{"compound": "amorphous SiO2 with 4.1 OH per nm²", "system": "reaction [C4H7O2]* + HfCp(NMe2)3 → NMe2* + [C4H7O2]Hf(C5H5)(NMe2)2 (HfCp(NMe2)3 = (cyclopentadienyl)tris(dimethylamido)hafnium) at a full inhibitor layer of butanoic acid (bound by nPrCOOH + OH* → C4H7O2* + H2O; 3.4 per nm²), 1.45 nm² cell, gas at 10 Pa", "method": "transition-state theory on ωB97M-V//r2SCAN+rVV10", "remark": "not checked against measurements; from a constrained structure, not a true saddle; one patch of a glass that a learned potential made; the slab has a lower form; with estimated vibrations", "log10 k_fwd (k_fwd in s⁻¹, adsorbed reactant) at 250 °C": -8.9}